Computed values

Compound & Symmetry & Theory & Remark & Result \\
\hline
C26H18Br2Cl2CuN4O6S2 & P-1 & r2SCAN+rVV10 & - & mean spins with what they induce (Cu) 1 μB \\
K4MnO4 & P-1 & r2SCAN+U & - & mean spins with what they induce (Mn) 3 μB \\
MnV2O6 & P-31m & r2SCAN+U & Some of its fitted couplings may be false, so none of these values can be relied on & mean spins with what they induce (Mn) 5 μB \\
B2 NiZn & - & r2SCAN meta-GGA & - & mean spins with what they induce (Ni) 0.18 μB \\